CoTl3 (P42/mnm) by DFT (PBE) (remark: doubtful: it includes the strain energy of another functional's geometry) -> formation enthalpy 0.33 eV/atom
LiS2O2Cl (Imm2) by PBE+D3(BJ) -> formation enthalpy 0.15 eV/atom
NaLiS2 (P63/mmc) by DFT (PBEsol) -> formation enthalpy -0.85 eV/atom
NaMnH3 (Pm-3m) by DFT (PBEsol) (remark: not the ground state) -> formation enthalpy 0.05 eV/atom
PbBVO5 (P31) by PBE+U -> formation enthalpy -2.34 eV/atom
W3TiS4Se4 (P-6m2) by PBE+D3(BJ) -> formation enthalpy -0.83 eV/atom
Cd6HgSeTe6 (Cm) by DFT (PBE) -> formation enthalpy -0.43 eV/atom
MgZn2S3 (Cm), Cm site ordering by DFT (PBE) (remark: doubtful: it includes the strain energy of another functional's geometry) -> formation enthalpy -0.98 eV/atom
In2GaAlSe6 (P-6m2) by r2SCAN meta-GGA (remark: doubtful: it includes the strain energy of another functional's geometry) -> formation enthalpy -0.61 eV/atom
GaAlS3 (Cm) by DFT (PBEsol) -> formation enthalpy -0.84 eV/atom
PtSn2 (I4/mmm) by DFT (PBEsol) (remark: doubtful: it includes the strain energy of another functional's geometry) -> formation enthalpy -0.27 eV/atom
LuNi2P2C (I4/mmm) by DFT (PBE) -> formation enthalpy -0.51 eV/atom
FeMnCuNi (Pmmm) by DFT (PBE) (remark: not the ground state) -> formation enthalpy 0.09 eV/atom
CaLa4HgSe8 (I-4) by PET-MAD-S 1.6 (machine-learned potential) -> formation enthalpy -1.99 eV/atom
Y2In3N5 (R-3m) by MACE-MPA-0 (machine-learned potential) -> formation enthalpy -0.53 eV/atom
Ti2CrN3 (P-3m1) by PET-OMat-S (machine-learned potential) -> formation enthalpy -1.33 eV/atom
Ta2WN3 (P-6) by MACE-MPA-0 (machine-learned potential) -> formation enthalpy -0.71 eV/atom
Sr2RuSnO6 (C2/m) by DFT (PBEsol) -> formation enthalpy -2.08 eV/atom
Mg2Zn2S3Se (Pm) by PET-OMAD-S+D3(BJ) (machine-learned potential) -> formation enthalpy -1.07 eV/atom
La2O3 (Pnma) by DFT (PBE) -> formation enthalpy -3.32 eV/atom [lab value: La2O3 (A-type hexagonal, P-3m1): formation enthalpy = -1793.7 kJ/mol, or -3.7181 eV/atom]
ZrPdNi2Si4 (Pm) by PET-OMat-S (machine-learned potential) -> formation enthalpy -0.46 eV/atom
Cs4Si3S3 (Fmm2) by optB88-vdW (remark: doubtful: it includes the strain energy of another functional's geometry) -> formation enthalpy -0.65 eV/atom
rhombohedral BiAlO3 (R3c) by DFT-LDA -> formation enthalpy -2.52 eV/atom
In2CO (R-3m) by PW91 (remark: doubtful: it includes the strain energy of another functional's geometry) -> formation enthalpy 0.08 eV/atom